Computed values

With DFT-r2SCAN, we obtain for Hf2PdAl3 in P63/mmc a log moment slope with log volume of 1.76 and a hydrostatic bulk modulus of 140 GPa.

With DFT-r2SCAN, we obtain for Fe$_2$TaB$_2$ in I4/mmm a log moment slope with log volume of 1.84 and a hydrostatic bulk modulus of 245 GPa.